First-principles data

MoWTe2Se2 (space group No. 187), carriers: holes by PBEsol, with HSE06's band energies → acoustic-phonon contribution to the hole resistivity, to the nearest 5% 10 %, hole density-of-states effective mass (HSE06 bands) 1.21 m0